Calculated properties

formula & symmetry & method & elastic stiffness coefficient c$_{44}$ [GPa] & isotropic Poisson ratio (VRH) & longitudinal sound velocity v$_l$ (polycrystalline) [km s⁻¹] & v$_t$ (polycrystal) [km s⁻¹] & Debye temperature (elastic) [K] & experiment \\
\hline
Cr3Ir & Pm-3m & PBEsol & 162.1 & 0.326 & 6.203 & 3.149 & 457.9 & Cr3Ir (A15, Pm-3n): Debye temperature 449 K \\
rhombohedral cesium dysprosium oxide CsDyO$_2$ & No. 166 & SevenNet-0 (machine-learned potential) & 20.78 & 0.293 & 4.204 & 2.275 & 284.1 & - \\